{"compound": "CH₃ on (111)-oriented rhodium with a preadsorbed MeCp density of 1.9 × 10¹⁴ cm⁻²", "system": "1.57 nm² cell", "method": "rev-vdW-DF2", "shortest interfacial C–Rh bond, adsorbate C to surface Rh [Å]": 2.09, "C–H bond length in the adsorbate [Å]": 1.10}